{"formula": "TiCu4ZnAl2", "sg": "No. 123", "xc": "DFT (LDA)", "calculated band gap [eV]": 0.00}
{"formula": "ZrV2C2", "sg": "No. 166", "xc": "OFR2", "volume [Å³/atom]": 11.7}
{"formula": "Sc2Hf2O5Se2", "sg": "I4/mmm", "xc": "DFT-r2SCAN", "mean electron mass [m_e]": 0.63}
{"formula": "Nb4VCrC2N4", "sg": "No. 8", "xc": "AM05", "volume [Å³/atom]": 10.0}